Crystal & Space group & System & Functional & Remark & Result \\
\hline
the aqueous oxidation of the Si-Si bond of Si(SiH3)F2-SiH3 (a cluster model of silicon) by HO2⁻ & - & 4 further explicit waters, etchant at 1 mol/L, multistep oxidation & r2SCAN-D4/SMD//B3LYP-D4 & this method missed its lab check & G(reactant complex) − G(separated reactants) at 25 °C 18.4 kJ/mol; ΔG$_{IM}$ relative to the sum of the isolated reactants (adduct intermediate, T = 25 °C) -46.4 kJ/mol; ΔG(25 °C) for separated reactants → TS2 (Si–Si and O–O cleavage with Si–O formation and H transfer) -48.3 kJ/mol; ΔG$_{PC}$ relative to isolated reactants (T = 25 °C) -579.6 kJ/mol \\
the reaction C2H5* → C2H4* + H* on Al-terminated D023-ZrAl3(110) & - & - & r2SCAN+rVV10//rev-vdW-DF2 & not checked against measurements & ΔE$_{rxn}$ (species adsorbed separately) 0.12 eV \\
cubic carbon & Fd$\bar{3}$m & silicon–nitrogen defect pair (SiC–NC), q = -1, point group Cs & PBEsol at r2SCAN's lattice & - & mean separation of the defect's nitrogen atom from 2 neighbouring carbon atoms 1.380 angstrom; Si-N bond distance at the defect site 1.628 angstrom \\
vapor-phase conversion of HfH(CH$_{3}$O)$_{3}$ and AlH$_{3}$ into HfH$_{2}$(CH$_{3}$O)$_{2}$ and AlH$_{2}$(CH$_{3}$O) by exchange of ligands & - & - & transition-state theory with Eckart tunneling on PBE0-D3(BJ)//ωB97X-D3(BJ) & not checked against measurements; in ωB97M-V at 300 °C it's limited by the products' separation, so only an upper bound; overstated, as the saddle lies below the reactants; the pair may be trapped as a complex & log10 k at 100 °C (high-pressure limit, k in cm³ molecule⁻¹ s⁻¹) -14.4; log10 k at 200 °C (high-pressure limit, k in cm³ molecule⁻¹ s⁻¹) -12.8; log10 k at 300 °C (high-pressure limit, k in cm³ molecule⁻¹ s⁻¹) -11.7; log10 k at 400 °C (high-pressure limit, k in cm³ molecule⁻¹ s⁻¹) -11.0 \\
one Pb atom on free-standing pristine monolayer 1H-MoSe2 & - & at the transition state for passing through & r2SCAN+rVV10 & - & magnitude of z relative to the sheet midplane 1.42 angstrom; atoms-in-molecules (AIM) charge on Pb 0.69 e; Hirshfeld-partitioned spin magnetization on Pb 0.07 μB; net magnetic moment (spin) 0.0 μB; r$_{min}$(Pb–Se) 2.48 angstrom; r$_{min}$(Pb–Mo) 2.64 angstrom \\
clean Si$_{0.75}$Ge$_{0.25}$(001) with the 2×1 reconstruction & - & band of the scissor of AsH2 bonded to Si (one mode per cell) at the reacting site after the step AsH3(g) → AsH2* + H* (at the two atoms of one dimer (bare Si and bare Si)), lateral cell size 2.4 nm² & DFT-PBEsol & not checked against measurements; the product may have lower forms & per-cell infrared absorption intensity for light polarized normal to the surface 0.5 km/mol \\
hydroxylated bixbyite In2O3(111), with 3.4 bridging OH per nm² & - & reaction O-H* + Ga(NMe2)3 → O-Ga(NMe2)2* + HNMe2 (first ligand exchange), 1.78 nm² cell & r2SCAN+rVV10 & not checked against measurements; the path is probably at a poor site & net reaction energy including product desorption, from separated reactants to separated products -2.09 eV; energy change from separated reactants to products still adsorbed on the surface -1.92 eV \\
Ga vacancy near the SiO$_{2}$/GaN(1$\bar{1}$00) interface & - & d = 4.3 Å from interface 2 into GaN, NN: 4 N & DFT-r2SCAN & one site in one model; a metastable level in HSE06; the defect moves or rebonds away from this site; the same calculation in HSE06 missed its lab check & E$_{t}$ − E$_{v}$ (+1/0), GaN 0.02 eV \\